formula	space group	method	E_form [eV per atom]
CuMgBO3	P21/m	r²SCAN+rVV10	-2.21